DFT results

| Formula | Symmetry | Case | Method | Result |
|---|---|---|---|---|
| Ca2RuH4 | I4/mmm | temperature: 600, bands: hse06, doping: 21 | Boltzmann transport in two models of scattering (r²SCAN's bands fitted to HSE06's, with spin-orbit coupling) | two-signed Seebeck coefficient at 600 K -139 uV/K |
| monoclinic Ti₃Se₂S₄ | C2/m | temperature: 600, bands: hse06, doping: 21 | Boltzmann transport in two models of scattering (r²SCAN's bands fitted to HSE06's, with spin-orbit coupling) | two-signed Seebeck coefficient at 600 K 0 uV/K |
| rhombohedral Tl₂PbOsO₆ | R3̄ | - | Boltzmann transport in two models of scattering (r²SCAN's bands fitted to HSE06's, with spin-orbit coupling) | two-signed Seebeck coefficient at 600 K -57 uV/K |
| rhombohedral BaSn₂As₂ | R3̄m | temperature: 600, doping: 20 | DFT (r2SCAN) | two-signed Seebeck coefficient at 600 K 20 uV/K; ratio of best-axis to polycrystalline power factor (n-type) 1.09 |
| triclinic mercury(I) oxide | P1̄ | temperature: 600, doping: 20 | DFT (r2SCAN) | two-signed Seebeck coefficient at 600 K 0 uV/K |
| trigonal Y₂SiCl₂ | P3̄m1 | - | Boltzmann transport in two models of scattering (r²SCAN's bands fitted to HSE06's, with spin-orbit coupling) | two-signed Seebeck coefficient at 600 K -189 uV/K |